First-principles data

PET-OMAD-S (machine-learned potential) gives Ge3Si2C in P3m1 a ΔE<sub>f</sub> of 0.3 eV atom⁻¹.

rSCAN predicts that triclinic Ir<sub>4</sub>Pd<sub>2</sub>ZnCuB<sub>4</sub> in P1, triclinic (remark: doubtful: it includes the strain energy of another functional's geometry) has a ΔE<sub>f</sub> of -0.3 eV atom⁻¹.

PET-OMat-S+D3(BJ) (machine-learned potential) gives cubic ordered HgTe<sub>0.25</sub>S<sub>0.75</sub> in P-43m, cubic a volume per atom of 28 Å³/atom.

LDA predicts that orthorhombic Nb<sub>3</sub>VO<sub>8</sub> in C222, orthorhombic has a volume per atom of 11 Å³/atom.

PBE gives monoclinic PdPTe in Cm, monoclinic a DOS within ~0.2 eV of E<sub>F</sub> of 0.422 states/eV per atom and a ⟨v<sub>F</sub>⟩ of 7.581 10⁵ m/s.

PBE gives the (100) surface of HfWO4 in I-4m2 (4.0 Å film) a DOS within ~0.2 eV of E<sub>F</sub> of 0.537 states/eV per atom.

PET-OMat-S (machine-learned potential) predicts that IrCoGe2 in P21 has a volume per atom of 14 Å³/atom.

PBEsol predicts that RhCo4 in Immm has a ΔE<sub>f</sub> of 0.1 eV atom⁻¹.

PET-MAD-S 1.6 (machine-learned potential) predicts that the orthorhombic Ti<sub>2</sub>MoSi<sub>6</sub>(001) surface in C222, orthorhombic (13.0 Å film) has a γ<sub>surf</sub> of 1.9 J/m^2.

PBEsol gives a neutral Se interstitial in Se in P3121 (27-atom cell, from the pure elements) a defect formation enthalpy ΔH<sub>f</sub> of 1.8 eV.

PBE gives cubic Rb<sub>2</sub>BiAsO<sub>6</sub> in Fm-3m, cubic (remark: doubtful: it includes the strain energy of another functional's geometry) an enthalpy of mixing ΔH<sub>mix</sub> from the Pm-3m end members RbBiO<sub>3</sub> and RbAsO<sub>3</sub> of -55.66 meV per atom.

PBEsol predicts that the (10-10) surface of Mg2ZnO3 in P-3m1 (7.8 Å film) has an E<sub>vac</sub> − E<sub>VBM</sub> of 4.1 eV.